Within DFT-r2SCAN, a barium-for-gallium substitution in GaAs (gallium arsenide) (charge -1, Ba relaxed off the site) (remark: rough, as an atom is too loosely held to be harmonic) is found to have a stretching force constant between Ba and As (the 3 nearest As among the neighbors of Ba and of its starting site) of 4.9 eV/Å² and a stretching force constant between Ba and As (the 4th nearest As among the neighbors of Ba and of its starting site) of 5.0 eV/Å².